Computed values

compound & case & functional & remark & shortest edge of the pseudocubic cell [Å] & middle edge of the pseudocubic cell [Å] & longest edge of the pseudocubic cell [Å] \\
\hline
monoclinic (P21/c) ZrO$_{2}$ with Al on 6.25% and Si on 3.12% of cation sites and compensating vacancies on 1.56% of O sites & fully relaxed, single Zr$_{29}$Al$_{2}$SiO$_{63}$ SQS & DFT-LDA & not checked against measurements & 5.076 & 5.091 & 5.283 \\
Hf$_{0.5}$Zr$_{0.5}$O$_{2}$:Si (6.25 cat%) in the monoclinic P21/c phase & polar-phase (111) in-plane lattice, ε$_{∥}$ = -2%, this phase in its lowest-energy epitaxial orientation, single quasirandom Hf$_{15}$Zr$_{15}$Si$_{2}$O$_{64}$ supercell & r2SCAN+rVV10 & not checked against measurements; the monoclinic phase is strongly distorted & 5.015 & 5.144 & 5.358 \\
tetragonal (P42/nmc) HfO$_{2}$:Gd with Gd at a cation-site fraction of 12.5% and compensating V_O at an O-site fraction of 3.12% & polar-phase (111) in-plane lattice, ε$_{∥}$ = -2%, this phase in its lowest-energy epitaxial orientation, single quasirandom Hf$_{28}$Gd$_{4}$O$_{62}$ supercell & r2SCAN+rVV10 & not checked against measurements; the tetragonal cell is distorted, and is tetragonal only on average & 5.101 & 5.105 & 5.110 \\
ZrO$_{2}$ with the monoclinic P21/c structure, Gd acceptors on 6.25% of the cation sublattice, O-site vacancies (1.56%) providing charge compensation & polar-phase (001) in-plane lattice, ε$_{∥}$ = -3%, this phase in its lowest-energy epitaxial orientation, single quasirandom Zr$_{30}$Gd$_{2}$O$_{63}$ supercell & r²SCAN & not checked against measurements; the monoclinic phase is strongly distorted & 4.946 & 5.133 & 5.498 \\
monoclinic (P21/c) Hf0.5Zr0.5O2 with In on 18.8% of the cation sites and compensating vacancies on 4.69% of the O sites & stress-free, one quasi-random Hf13Zr13In6O61 cell & r²SCAN & not checked against measurements & 5.179 & 5.190 & 5.328 \\
antipolar orthorhombic (Pbca) ZrO2 with Lu on 3.12% of the cation sites and Nb on 3.12% of the cation sites & stress-free, one quasi-random Zr30LuNbO64 cell & r2SCAN+rVV10 & not checked against measurements & 5.032 & 5.084 & 5.259 \\
monoclinic (P21/c) Hf$_{0.5}$Zr$_{0.5}$O$_{2}$ with Al on 6.25% and Y on 6.25% of cation sites and compensating vacancies on 3.12% of O sites & fully relaxed, single Hf$_{14}$Zr$_{14}$Al$_{2}$Y$_{2}$O$_{62}$ SQS & GGA-PBEsol & not checked against measurements & 5.143 & 5.177 & 5.281 \\
HfO$_{2}$:Ce (12.5 cat%) in the monoclinic P21/c phase & polar-phase (111) in-plane lattice, ε$_{∥}$ = 0%, this phase in its lowest-energy epitaxial orientation, single quasirandom Hf$_{28}$Ce$_{4}$O$_{64}$ supercell & r²SCAN & not checked against measurements; the monoclinic phase is strongly distorted & 5.102 & 5.217 & 5.436 \\
tetragonal (P42/nmc) Hf0.5Zr0.5O2 with Gd on 12.5% of the cation sites and compensating vacancies on 3.12% of the O sites & stress-free, one quasi-random Hf14Zr14Gd4O62 cell & r2SCAN+rVV10 & not checked against measurements; the tetragonal cell is distorted, and is tetragonal only on average; nearer to cubic than to tetragonal & 5.125 & 5.136 & 5.140 \\
Pca2₁ Hf$_{0.5}$Zr$_{0.5}$O$_{2}$ & polar-phase (111) in-plane lattice, ε$_{∥}$ = -2%, this phase in its lowest-energy epitaxial orientation, single quasirandom Hf$_{16}$Zr$_{16}$O$_{64}$ supercell & r2SCAN+rVV10 & not checked against measurements & 5.013 & 5.025 & 5.202 \\
monoclinic (P21/c) Hf0.5Zr0.5O2 with Gd on 6.25% of the cation sites and compensating vacancies on 1.56% of the O sites & clamped to the polar phase's (001) plane at -3% biaxial strain, in its own lowest orientation, one quasi-random Hf15Zr15Gd2O63 cell & DFT-LDA & not checked against measurements & 4.865 & 5.056 & 5.390 \\
tetragonal (P42/nmc) HfO$_{2}$:Gd with Gd at a cation-site fraction of 6.25% and compensating V_O at an O-site fraction of 1.56% & polar-phase (001) in-plane lattice, ε$_{∥}$ = -3%, this phase in its lowest-energy epitaxial orientation, single quasirandom Hf$_{30}$Gd$_{2}$O$_{63}$ supercell & r2SCAN+rVV10 & not checked against measurements & 4.885 & 5.093 & 5.214 \\
t-phase Hf$_{0.5}$Zr$_{0.5}$O$_{2}$ (space group P42/nmc) with 12.5 cation% In and 12.5 cation% Nb & fully relaxed, single Hf$_{12}$Zr$_{12}$In$_{4}$Nb$_{4}$O$_{64}$ SQS & GGA-PBEsol & not checked against measurements & 5.062 & 5.068 & 5.233 \\
HfO$_{2}$ with the monoclinic P21/c structure, Sr acceptors on 3.12% of the cation sublattice, O-site vacancies (1.56%) providing charge compensation & polar-phase (001) in-plane lattice, ε$_{∥}$ = +2%, this phase in its lowest-energy epitaxial orientation, single quasirandom Hf$_{31}$SrO$_{63}$ supercell & r2SCAN+rVV10 & not checked against measurements & 5.123 & 5.128 & 5.348 \\
Hf$_{0.5}$Zr$_{0.5}$O$_{2}$:Ti (6.25 cat%) in the monoclinic P21/c phase & polar-phase (111) in-plane lattice, ε$_{∥}$ = -2%, this phase in its lowest-energy epitaxial orientation, single quasirandom Hf$_{15}$Zr$_{15}$Ti$_{2}$O$_{64}$ supercell & r²SCAN & not checked against measurements; the monoclinic phase is strongly distorted & 5.042 & 5.153 & 5.364 \\
t-phase (P42/nmc) HfO$_{2}$ with Si dopants on 3.12% of cation sites and non-charge-compensating vacancies on 1.56% of O sites & fully relaxed, single Hf$_{31}$SiO$_{63}$ SQS & DFT-LDA & not checked against measurements & 4.996 & 4.997 & 5.077 \\